Computed values

[r²SCAN] NiHf3O [Cmcm]: net magnetic moment = 0.00 μB per atom
[r²SCAN] CaNaBN2 [Pnma]: net magnetic moment = 0.00 μB per atom
[r²SCAN] TlGa15Mo8O48 [Fmm2]: net magnetic moment = 0.00 μB per atom
[r²SCAN] Al2MnCr3 [P4mm]: net magnetic moment = 0.11 μB per atom
[HSEsol] delafossite copper scandium oxide [R-3m]: net magnetic moment = 0.00 μB per atom
[r²SCAN] Rb3(CO3)F [R-3c]: net magnetic moment = 0.00 μB per atom
[r2SCAN+rVV10] In3La5Br [P63/mcm]: net magnetic moment = 0.00 μB per atom
[r²SCAN] Ba5Rh2 [C2/c]: net magnetic moment = 0.00 μB per atom
[r2SCAN+rVV10] GdCoAl5 [Cmcm]: net magnetic moment = 0.00 μB per atom
[r2SCAN+rVV10] Sc2PtSi [Amm2]: net magnetic moment = 0.00 μB per atom
[r²SCAN] IrCrO4 [I41md] (remark: the magnetic order is undecided): net magnetic moment = 0.19 μB per atom
[r2SCAN+rVV10] Mo2AgSbO8 [C2/m]: net magnetic moment = 0.00 μB per atom
[r2SCAN+rVV10] AlAgSiTe4 [I-4]: net magnetic moment = 0.00 μB per atom
[LDA] AcTe [Fm-3m]: net magnetic moment = 0.00 μB per atom
[r2SCAN+rVV10] ordered Mg0.5Hg0.25Zn0.25S [I-42m]: net magnetic moment = 0.00 μB per atom
[r²SCAN] ScTlS2 [R-3m]: net magnetic moment = 0.00 μB per atom
[r²SCAN] MnSmB4 [Pbam] (remark: 4f moments left out): net magnetic moment = 0.00 μB per atom
[r²SCAN] AlCdMg14 [P-6m2]: net magnetic moment = 0.00 μB per atom
[r²SCAN] LaPd2Zn [Pnma]: net magnetic moment = 0.00 μB per atom
[r²SCAN] HfLi4S4 [I-42m]: net magnetic moment = 0.00 μB per atom
[r²SCAN] KGe2N3 [Cmc21]: net magnetic moment = 0.00 μB per atom
[r²SCAN] Hf3Mo2Ge3 [P63/mcm]: net magnetic moment = 0.00 μB per atom
[r2SCAN+rVV10] AlGa2As3 [I-4m2]: net magnetic moment = 0.00 μB per atom
[r²SCAN] rock-salt indium monoselenide: net magnetic moment = 0.00 μB per atom
[r2SCAN+D4] tetradymite (Bi2Te2S): net magnetic moment = 0.00 μB per atom
[r²SCAN] Pd2LuGe [Pnma]: net magnetic moment = 0.00 μB per atom
[r²SCAN] Pt3Ru2 [I4/mmm]: net magnetic moment = 0.00 μB per atom
[r2SCAN+rVV10] Hg7Cd16RhSe16S8 [P1]: net magnetic moment = 0.00 μB per atom
[r²SCAN] Bi2SrK [C2/m]: net magnetic moment = 0.00 μB per atom
[r²SCAN] Ti2V4O9 [P-3c1]: net magnetic moment = 0.00 μB per atom
[optB86b-vdW] Ga8AsP7Se32 [I222]: net magnetic moment = 0.00 μB per atom
[r²SCAN] OsRe2Ti3Si3 [Amm2]: net magnetic moment = 0.00 μB per atom